DFT results

compound & symmetry & system & theory & remark & average DOS within approximately ±0.4 eV of the Fermi level [states/eV per atom] \\
\hline
Ti₂Co₃NiSi₄ (titanium cobalt nickel silicide) & C222, orthorhombic & - & DFT-HSE06 & - & 0.386 \\
Ti₇VC₄ (titanium vanadium carbide) & R3m, rhombohedral & - & DFT-r2SCAN & - & 0.596 \\
Sc3RhIn3Sn2 & P31m & neutral Sn vacancy, 27-atom cell & DFT-HSE06 & - & 0.357 \\
Rb2LaOsO6 & Fm-3m & Zr substituting for La, 1 in 4 & DFT-PBEsol & - & 0.473 \\
NbPd9Al2 & P4/mmm & - & WC & - & 0.482 \\
BaPt₂Al₂ intermetallic & Cmme, orthorhombic & - & mBEEF & - & 0.536 \\
TiTaNiAu & P4mm & Cu substituting for Ni, 1 in 8 & DFT-PBEsol & - & 0.539 \\
ScPd₆Sb (scandium palladium antimonide) & P4/mmm, tetragonal & - & DFT-HSE06 & - & 0.292 \\
Sc5BiSe4 & Immm & - & r2SCAN+SOC & - & 0.585 \\
Pd₅Au₂Ag intermetallic & Pbam, orthorhombic & neutral Pd vacancy (site 3 of 3), supercell of 32 atoms & optB88-vdW & - & 1.124 \\
La₂InGe (lanthanum indium germanide) & Amm2, orthorhombic & neutral In-on-La antisite defect (next to 3 Ge and 4 In), supercell of 28 atoms & vdW-DF-C09 & - & 0.827 \\
Ba₂Ga₃Sn₅ intermetallic & C222, orthorhombic & Sb at the Sn position (site 1 of 4), 1/15 substitution & DFT-r2SCAN & - & 0.379 \\
CaCu₁₁Si (calcium copper silicide) & P1̄, triclinic & neutral Cu vacancy (next to 8 Cu and 2 Si), supercell of 26 atoms & DFT (LDA) & - & 0.331 \\
Ti₄Mo₂Ge₅ (titanium molybdenum germanide) & C2/c, monoclinic & Al at the Ge position (next to 2 Ge, 4 Mo and 5 Ti), 1/20 substitution & DFT-r2SCAN & - & 0.565 \\
Rh₄ZnGe₂ (rhodium zinc germanide) & P4/mmm, tetragonal & - & DFT-HSE06 & - & 0.274 \\
CoNi₃GeSi₃ & Pmm2, orthorhombic & Au at the Ni position (10-fold site), 1/12 substitution & BEEF-vdW & - & 0.236 \\
LaTe₂S & - & nanosheet & DFT-PBEsol & - & 0.169 \\
Sr₅Ge₃ (strontium germanide) & I4/mcm, tetragonal & La at the Sr position (4-fold site), with 5% lanthanum & optB86b-vdW & doubtful: the average over energy may be far from the value at the Fermi level itself, and can even change the other way & 0.436 \\
TiTa₅Al₂C₄ (titanium tantalum aluminum carbide) & P3̄m1, trigonal & neutral C vacancy (next to 3 Ta and 3 Ti), supercell of 48 atoms & DFT-r2SCAN & - & 0.243 \\
TaSn₄Se₁₀ (tantalum tin selenide) & P3̄m1, trigonal & Bi at the Sn position (site 2 of 2), 1/12 substitution & rev-vdW-DF2 & - & 0.252 \\
MoNi₅ intermetallic & F4̄3m, cubic & vanadium at the Mo position, with 12.5% vanadium & DFT-HSE06 & - & 0.592 \\
Ca₂Mg₁₀Al₃Ga intermetallic & C2, monoclinic & - & BEEF-vdW & - & 0.372 \\
TiNbWAl₅ intermetallic & P4/mmm, tetragonal & Ge at the Al position (next to 6 Al, 2 Nb, 2 Ti and 2 W), 1/20 substitution & DFT-HSE06 & - & 0.419 \\
NbCoSi (niobium cobalt silicide) & P4/nmm, tetragonal & - & SOGGA & - & 0.558 \\